HfB2 (P6/mmm), W migration by the interstitial mechanism
functional: r²SCAN
remark: not checked against measurements
true interstitial energy above the ground-state configuration on a host lattice site: 0.71 eV

NbB2 (niobium diboride) (P6/mmm, hexagonal), interstitial Ge (Ge_i) diffusion
functional: RPBE on r2SCAN geometries
remark: not checked against measurements
true interstitial energy above the ground-state configuration on a host lattice site: 3.16 eV